DFT-PBEsol gives a single Cr adatom on Ti(0001) (remark: the program warned about an electronic state) a nearest Ti neighbor distance in the transition-state geometry of the most favorable hop of 2.42 Å, a Δz from the clean surface's topmost atom, at the saddle point of the hop with the lowest activation energy of 1.86 Å and an absolute Hirshfeld spin moment of the adatom at the saddle point of the easiest hop of 3.54 Bohr magnetons.